DFT results

PbMgSeTe (space group R3m) / SCAN (remark: doubtful: it includes the strain energy of another functional's geometry) / formation energy per atom -0.79 eV per atom
diphosphorus trisulfide (P2S3) (space group P21/c) / rVV10 / formation energy per atom -0.26 eV per atom; vs expt.: P2S3 (phase not stated): formation enthalpy = -19.2 kcal/mol (relative to white phosphorus)